Computed values

| crystal | space group | functional | bulk modulus B [GPa] |
|---|---|---|---|
| ordered CdSe₀.₂₅S₀.₇₅ | P-43m | DFT-r2SCAN | 58 |